Simulation summary

[HSE06@PBE] PtSnS4 [P2/m], freestanding sheet, 2 layers: EA = 4.63 eV
[HSE06] Hg2CdTe3, (010)-cut slab, about 14 Å thick ({110} on the underlying cubic axes), with S for the outermost Te: EA = 4.88 eV
[HSE06@PBE] Pb7S6Se [C2/m], (110) surface plane, 8.3 Å film: EA = 3.37 eV
[PBE] HfSSe [P3m1], sheet, 2 layers: EA = 5.06 eV
[HSE06@PBE] rutile GeO2 [P4_2/mnm], (001) surface plane, 5.8 Å film: EA = 5.62 eV
[PBE] NbYO4 [P2/c], (001) surface plane, 7.9 Å film: EA = 3.41 eV
[RPBE+D3] ordered Ca0.5Sr0.5F2 [R-3m], (11-20) surface plane, 7.9 Å film: EA = 1.03 eV
[PBEsol+D3(BJ)] AlInPSb [R3m], (11-20) surface plane, 8.5 Å film: EA = 3.88 eV
[PBEsol] ordered Ge0.4Si0.6 [C2/m], (001) surface plane, 16.0 Å film, hydrogen-capped: EA = 3.83 eV
[PBEsol] InNaTe2 [I4/mcm], (101) surface plane, 5.4 Å film: EA = 3.08 eV
[PBE] diamond cubic Si [Fd-3m], (111) surface plane, 9.4 Å film, hydrogen-capped: EA = 3.67 eV
[r2SCAN+D3(BJ)] ZnO [P4_2/mnm], (110) surface plane, 5.9 Å film: EA = 4.64 eV; vs experiment: ZnO (wurtzite, P63mc): electron affinity = 4.35 eV
[LAK] Bi2Pb3Sb4Te12, freestanding sheet: EA = 4.04 eV
[LAK] Al2AsBi [P3m1], (11-20) surface, 8.6 Å film: EA = 3.48 eV
[PW91] beta-Si3N4 [P6_3/m], (0001) surface plane, 7.3 Å film: EA = 3.97 eV; vs experiment: Si3N4 (amorphous): electron affinity = 2.1 eV
[BLYP] Te-I, (0001) surface plane, 6.0 Å film: EA = 4.55 eV; vs experiment: Te (P3121): electron affinity = 4.6 eV
[HSE06@PBE] Al2Ga2P2AsSb [Cm], (010) surface, 4.0 Å film: EA = 3.46 eV
[PBEsol] Al2InP2As [Imm2], (100) surface plane, 8.0 Å film: EA = 4.22 eV
[PBEsol] ordered Mg0.5Zn0.5O [Pmn2_1], (100) surface plane, 4.9 Å film: EA = 3.45 eV
[HSE06@PBE] InGaSe2 [R3m], sheet, 2 layers (remark: doubtful): EA = 4.44 eV
[r2SCAN+rVV10] zinc-blende ScN, (110) surface plane, 5.1 Å film: EA = 2.20 eV
[PBE] SnPbSeTe [R3m], (11-20) surface plane, 6.6 Å film: EA = 4.00 eV
[rev-vdW-DF2] TlAuI4 [P2_1/c], freestanding sheet, 2 layers: EA = 5.69 eV
[PBE+U] MgV2O6 [C2/m], (010) surface, 5.2 Å film: EA = 4.62 eV